Calculated properties

Formula	Space group	Case	Theory	Remark	Result
MnPdRhFe	#119	at 6 GPa	r2SCAN-L	-	magnetic moment 0.1 μB per atom
ZnCd₃S₃Te	#156	-	SG4	-	formation energy -0.5 eV per atom
Ni₂Co₃Rh	#38	-	GGA-PBEsol	-	magnetic moment 1.2 μB per atom
Mo₂WS₅Te	#156	-	r2SCAN+D3(BJ)	doubtful: the gap is so narrow that the bands may be crossed or inverted	calculated smallest direct gap 0.824 eV
Co₄TiZr₃Ge₄	#6	-	MACE-MPA-0 (machine-learned potential)	-	volume 15 Å³ per atom
In₂Ru₈Sc₅Zr	#10	-	HSE	-	formation energy -0.6 eV per atom
CCl3F3Si	C2/m	-	rVV10	-	calculated band gap 5.8 eV
Mg₃Ir₄Si	#139	-	r²SCAN	-	density of states within about 0.2 eV of the Fermi level 0.281 states/eV per atom; shear modulus (Hill average) 106.2 GPa; Young's modulus (Hill average) 268.8 GPa; elastic constant C11 348.7 GPa; elastic constant C12 121.0 GPa; elastic constant C13 122.3 GPa